[r2SCAN+rVV10] vertical MoTeS/SbI3 heterostructure of monolayers: binding energy between the layers = 12.93 meV/Å², vdW gap width = 3.528 Å, interfacial dipole = 0.108 eV
[r2SCAN+rVV10] vertical GaSe/Bi2Se3 heterostructure of monolayers: binding energy between the layers = 12.79 meV/Å², vdW gap width = 3.455 Å, interfacial dipole = -0.084 eV
[r2SCAN+rVV10] vertical MoTeS/MoS2 heterostructure of monolayers: binding energy between the layers = 17.71 meV/Å², vdW gap width = 3.362 Å, interfacial dipole = 0.03 eV
[r2SCAN+rVV10] vertical Bi2Te3/GeI2 heterostructure of monolayers: binding energy between the layers = 11.38 meV/Å², vdW gap width = 3.71 Å, interfacial dipole = 0.07 eV
[r2SCAN+rVV10] vertical Mo0.75W0.25Te2/MoS2 heterostructure of monolayers: binding energy between the layers = 17.56 meV/Å², vdW gap width = 3.636 Å, interfacial dipole = -0.101 eV
[r2SCAN+rVV10] vertical arsenene/GaSe heterostructure of monolayers: binding energy between the layers = 11.54 meV/Å², vdW gap width = 3.667 Å, interfacial dipole = 0.05 eV
[r2SCAN+rVV10] vertical WSSe/MoSeS heterostructure of monolayers: binding energy between the layers = 17.77 meV/Å², vdW gap width = 3.488 Å, interfacial dipole = -0.086 eV
[r2SCAN+rVV10] vertical WSTe/Mo0.25W0.75Se2 heterostructure of monolayers: binding energy between the layers = 18.30 meV/Å², vdW gap width = 3.748 Å, interfacial dipole = -0.112 eV
[r2SCAN+rVV10] SiH on SnSe2 (remark: unreliable, as it has next to no gap): binding energy between the layers = 8.21 meV/Å², vdW gap width = 2.715 Å, interfacial dipole = -0.083 eV
[r2SCAN+rVV10] vertical Mo0.25W0.75Te2/BiOBr heterostructure of monolayers (remark: unreliable, as it has next to no gap): binding energy between the layers = 13.71 meV/Å², vdW gap width = 3.674 Å, interfacial dipole = 0.029 eV
[r2SCAN+rVV10] GeS on ZrSe3: binding energy between the layers = 16.69 meV/Å², vdW gap width = 3.381 Å, interfacial dipole = 0.076 eV
[r2SCAN+rVV10] MoO3 on PtO2: binding energy between the layers = 10.15 meV/Å²
[r2SCAN+rVV10] vertical WSeS/MoTe2 heterostructure of monolayers: binding energy between the layers = 17.35 meV/Å², vdW gap width = 3.641 Å, interfacial dipole = 0.072 eV
[r2SCAN+rVV10] vertical WSeTe/MoSeTe heterostructure of monolayers: binding energy between the layers = 17.44 meV/Å², vdW gap width = 3.959 Å, interfacial dipole = -0.021 eV
[r2SCAN+rVV10] vertical Mo0.75W0.25S2/HfSSe heterostructure of monolayers: binding energy between the layers = 15.91 meV/Å², vdW gap width = 3.394 Å, interfacial dipole = -0.014 eV
[r2SCAN+rVV10] Bi2Te2Se on SnS: binding energy between the layers = 17.74 meV/Å², vdW gap width = 3.404 Å, interfacial dipole = 0.067 eV